First-principles data

Q: What does r²SCAN+rVV10 give for BeO(11-20) on InSb(110)?
A: The work of separation per unit area is 0.244 J/m2, the shortest interatomic distance across the interface is 3.12 Å and the potential step due to the interface dipole is -0.0798 eV.